DFT-HSE06 run on monoclinic Ag3Fe2NiIr (Cm) finished: volume = 15.2 A^3/atom